First-principles data

At the r2SCAN+rVV10 level, monoclinic SnGe2O5 [P21/c] shows a volume per atom of 11.8 Å3/atom.

According to r2SCAN+rVV10, monoclinic Cr2SnSe5 [C2/m] has a D_calc of 5.65 g/cm3, an energy above the convex hull of competing phases of 23 meV per atom, a cohesion energy of 3.72 eV atom⁻¹ and an electronic density of states at the Fermi level N(EF) of 0.04 per eV per atom.